Simulation summary

crystal & space group & case & functional & remark & electron affinity (EA) [eV] & lab value \\
\hline
wurtzite AlN & - & (10$\bar{1}$0) facet, 10.8 Å thick film & DFT-LDA & - & 3.14 & AlN (wurtzite, P63mc): electron affinity = 1.9 eV (298 K) \\
CdSe & - & thin (110)-oriented layer, ~9 Å thick & PW91 & - & 4.20 & - \\
Al$_2$InAsSb$_2$ & Cm & (010) facet, 8.7 Å thick film & HSE06+D3(BJ) & - & 3.74 & - \\
Mg$_2$H$_2$O$_3$ & P$\bar{3}$m1 & nanosheet, number of layers: 1 & rev-vdW-DF2 & - & 1.57 & - \\
Sn$_5$GeSi$_6$P$_{12}$ & - & nanosheet & DFT (PBEsol) & doubtful & 4.31 & - \\
tetragonal gamma-AlLiO$_2$ & - & (001) facet, 4.7 Å thick film & DFT (PBEsol) & - & 2.60 & - \\
AlGaInSb$_3$ & Imm2 & (100) facet, 11.1 Å thick film & PBEsol+D3 & - & 4.00 & - \\
WSTe & P$\bar{3}$m1 & nanosheet, 2-layer & rev-vdW-DF2 & - & 4.87 & - \\
BP & P6$_3$/mmc & nanosheet, 2-layer & r2SCAN meta-GGA & - & 4.78 & - \\
ZrNCl & - & I dopant on a Cl site (I$_{\mathrm{Cl}}$) in a sheet, substitution level 1/8 & HSE06@PBE & doubtful & 3.98 & - \\
LaNaO$_2$ & I4$_1$/amd & (110) facet, 5.1 Å thick film & DFT (PBE) & - & 1.91 & - \\
anatase-type ZrO$_2$ & - & (001) facet, 13.3 Å thick film & optB88-vdW & - & 2.94 & ZrO2 (phase not stated): electron affinity = 2.4 eV \\